First-principles data

1. rocksalt MgO, (H$_{i}$–Na$_{Mg}$) defect complex, charge -1, spin 1/2, about C3v symmetry, nucleus: Na with 1 H at 1.84 Å and 6 O at 2.18 to 2.30 Å, part of the defect, 1.84 Å from the atom with the most spin: PBEsol on HSE06 geometries (remark: this charge is never the stable one; the isotropic part lacks core polarization) isotropic ²³Na hyperfine coupling a 6.30 MHz, axial ²³Na hyperfine coupling b (A∥ = a + 2b) 4.18 MHz